Computed values

Crystal & Symmetry & Method & Remark & Excess enthalpy over a mechanical mixture of I$\bar{4}$2d ZnSiAs$_2$ and I$\bar{4}$2d MgSiAs$_2$ [meV/atom] \\
\hline
MgZnSi$_2$As$_4$ & I$\bar{4}$ & r²SCAN & doubtful: it includes the strain energy of another functional's geometry & 14.24 \\